Calculated properties

Task: estimate the LAK on r2SCAN geometries result for a Ga atom (bonded to 4 O at 1.82 to 1.87 Å) in amorphous form of InGaZnO4 (defect-free, quenched sample 2) (remark: such values missed their lab check; a learned potential made the glass).
Answer: ⁷¹Ga quadrupolar coupling constant C_Q 25.8 MHz